{"compound": "In-Ga-Zn oxide (amorphous, 1:3:2 metal atomic ratio)", "system": "O atom (bonded to 1 In and 2 Ga; 3.57 Å from the defect) at an O vacancy (charge +2; the missing O was bonded to 2 In and 2 Zn; nearest metals In at 2.0 Å, In at 2.2 Å, Zn at 2.7 Å, Zn at 3.2 Å and Zn at 3.7 Å)", "method": "DFT (r2SCAN)", "remark": "not checked against measurements; a learned potential made the glass; without the cell's charged background, about 0.2 eV higher per unit of positive charge; with the core hole its sign may differ", "ΔEB(O 1s, initial state) with respect to the pristine-film O average [eV]": -0.13, "initial-state O 1s core-level binding energy shift relative to the same atom in the defect-free structure [eV]": -0.23}
{"compound": "methylated a-SiO2 (SiOCH model) with 2.8 Si-CH3 and 1.4 OH per nm²", "system": "reaction O-H* + SiH(NMe2)3 → O-SiH(NMe2)2* + HNMe2 (SiH(NMe2)3 = tris(dimethylamino)silane), 1.45 nm² cell, gas at 10 Pa", "method": "transition-state theory on ωB97M-V//r²SCAN+rVV10", "remark": "r2SCAN+rVV10 missed its lab check on sticking probabilities; a higher saddle may lie on the way; one patch of a glass that a learned potential made; the slab may have a lower form", "log10(net TOF / s⁻¹) at 150 °C, without competing reactions": 0.0, "log10(net TOF / s⁻¹) at 250 °C, without competing reactions": -0.6, "log10(net TOF / s⁻¹) at 350 °C, without competing reactions": -1.0, "log10(net TOF / s⁻¹) at 450 °C, without competing reactions": -1.3}
{"compound": "loss of one H atom from adsorbed C2H4 to the surface, forming CH2CH* and H*, on Al-terminated Al3Ti(110)", "method": "r²SCAN+rVV10//rev-vdW-DF2", "remark": "not checked against measurements", "energy change of the surface reaction, each species adsorbed on its own [eV]": 0.08}
{"compound": "bare Pt(111) surface relative to amorphous SiO2 with 4.1 OH nm⁻²", "system": "initial uptake of (1-ethyl-1,4-cyclohexadiene)(ethylbenzene)ruthenium with no inhibitor, precursor at 10 Pa", "method": "transition-state theory on optB88-vdW//r²SCAN+rVV10 (no better than guessing on published processes)", "remark": "r2SCAN+rVV10 missed its lab check on sticking probabilities; first steps on ideal surfaces, not a film's selectivity; one patch of a glass that a learned potential made; the reference surface relaxed to a lower form; the slab has a lower form; this approach missed its lab check on selectivity; uptake on Pt(111) may be too high; uptake on SiO2 is rough", "log10 of the Pt(111)/SiO2 uptake rate ratio at 150 °C": 0.9}
{"compound": "Pbca-phase ZrO2:La (La on 6.25% of cation sites) with compensating vacancies on 1.56% and further uncompensated vacancies on 1.56% of O sites", "system": "stress-free, one quasi-random Zr30La2O62 cell", "method": "r²SCAN+rVV10", "remark": "not checked against measurements", "computed Eg (counting any defect levels) [eV]": 0.59}
{"compound": "InGaZnO4 in a low-density amorphous state at 4.75 g/cm³", "system": "Zn atom (bonded to 4 O at 1.96 to 2.04 Å), defect-free, quenched sample 7", "method": "DFT (r2SCAN)", "remark": "such values missed their lab check; a learned potential made the glass", "C_Q (e²qQ/h) of ⁶⁷Zn [MHz]": -13.3, "electric field gradient asymmetry parameter": 0.80}
{"compound": "reaction H2O* + I* → HI* + OH* on Si-terminated NiSi2(111)", "method": "optB88-vdW//rev-vdW-DF2", "remark": "the same calculation in rev-vdW-DF2 missed its lab check; a lower minimum lies just before the saddle; no saddle was found on the path; the top lies below the separated reactants or products", "energy of the highest point on the proposed path relative to the reactants adsorbed separately [eV]": 0.12}
{"compound": "neutral Ru atom interacting with a neutral Ag atom in vacuum", "system": "lowest electronic state found, relative to the separate atoms", "method": "scalar-relativistic ωB97M-V", "remark": "not checked against measurements", "interatomic potential energy U(r) at r = 0.35 Å [eV]": 8236.1, "interatomic potential energy U(r) at r = 0.4 Å [eV]": 5640.9, "interatomic potential energy U(r) at r = 0.45 Å [eV]": 4020.6, "interatomic potential energy U(r) at r = 0.5 Å [eV]": 2967.3, "interatomic potential energy U(r) at r = 0.6 Å [eV]": 1695.8, "interatomic potential energy U(r) at r = 0.7 Å [eV]": 981.6}
{"compound": "RuO4(ads) → RuO3(ads) + O(ads) on Ru(0001) at a NH precoverage of 7.9 nm⁻²", "system": "1.02 nm² cell", "method": "optB88-vdW//rev-vdW-DF2", "remark": "the same calculation in rev-vdW-DF2 missed its lab check on clean surfaces' barriers; the layer rearranges into a higher form than its reference, and a lower one may exist; an adsorbed state may be short-lived; the top lies below the separated reactants or products", "activation energy (Ea) relative to the adsorbed reactant state [eV]": -0.04}
{"compound": "chlorine-passivated silicon (001) 2×1 surface at +3.0% strain parallel to the surface", "system": "reaction SiCl2(g) + Cl* → SiCl3* (insertion in a surface bond) at a surface Si atom, 2.51 nm² cell", "method": "r²SCAN+rVV10", "ZPE correction to the activation barrier, relative to the adsorbed state [eV]": 0.00, "difference in zero-point energy between the transition state and the separated reactants [eV]": 0.02, "change in the pre-reaction adsorption energy on including ZPE [eV]": 0.01, "change in zero-point energy from the separated reactants to the product [eV]": 0.07}
{"compound": "reaction RhCp(CO)2* → Rh(cyclo[CCHCHCHCH])(CO)2* + H* on Rh(111) precovered with 5.7 NH per nm²", "system": "1.57 nm² cell", "method": "harmonic transition-state theory on r²SCAN+rVV10//rev-vdW-DF2", "remark": "the same calculation in rev-vdW-DF2 missed its lab check on clean surfaces' barriers; the slab's lower magnetic state isn't used; may be too fast, as any rise to the separated fragments isn't counted", "log10 of the forward rate constant in s⁻¹ at 200 °C": 1.3, "log10 of the forward rate constant in s⁻¹ at 300 °C": 3.3, "log10 of the forward rate constant in s⁻¹ at 400 °C": 4.7, "log10(reaction probability per collision from the gas) at 300 °C, site blocking by the layer ignored": 0.0}
{"compound": "Al(CH3)2ClI adsorbed on the Al-terminated (001) face of θ-CuAl2 after chlorine preadsorption to 8.2 atoms per nm²", "system": "1.46 nm² cell", "method": "rev-vdW-DF2", "remark": "the surface itself rearranges; the layer rearranges into a higher form than its reference, and a lower one may exist", "shortest Cl-Al distance (adsorbate Cl, surface Al) [Å]": 2.38, "shortest I-Al distance (adsorbate I, surface Al) [Å]": 2.74, "length of the longest Al-C bond within the adsorbed species [Å]": 1.96, "Al–Cl bond length in the adsorbate [Å]": 2.36, "Al–I bond length in the adsorbate [Å]": 2.77}
{"compound": "gas-phase DI channel e⁻ + NbCl2 → 2e⁻ + NbCl⁺ + Cl", "method": "B2GP-PLYP-D3(BJ)//ωB97X-D3(BJ)", "remark": "not checked against measurements", "0 K thermochemical threshold energy [eV]": 12.22}
{"compound": "clean GaN(10-10) surface with an adsorbed Au_2 cluster", "system": "lowest heaped or upright form", "method": "r²SCAN+rVV10", "shortest Au-Au distance in the cluster [Å]": 2.48, "shortest adsorbate–N(surface) distance [Å]": 2.13, "overall charge state of the cluster from Bader charge analysis [e]": -0.19, "sum of the Hirshfeld spin moments of the cluster atoms [μB]": 0.0, "cluster–support adhesion energy, E_adh (gas-phase cluster fixed in the adsorbed geometry as reference, positive for binding) [eV]": 2.49}
{"compound": "extra Sb atom in organosilicate low-k glass (SiCOH) with one methyl group bonded to each Si", "system": "charge 0, mean over cells' lowest sites", "method": "r²SCAN+rVV10 on r²SCAN geometries", "remark": "not checked against measurements; the glass is a bond-switching model", "incorporation energy with respect to bulk Sb [eV]": 2.04, "E_sol vs. isolated Sb atom [eV]": -0.75}
{"compound": "gas-phase dissociative electron attachment e⁻ + n-C3F7I → CF3CFCF2I⁻ (as loosely held pieces) + F", "system": "parent molecule: heptafluoro-1-iodopropane", "method": "ωB97M-V//ωB97X-D3(BJ)", "remark": "not checked against measurements", "0 K thermochemical threshold energy [eV]": 1.34}